Computed values

At the WC level, monoclinic Ge1 Ni1 Pt1 Si1 (P21, #4) ((100) plane strained biaxially by +3%, remaining dimensions unchanged) shows a calculated band gap of 0.00 eV.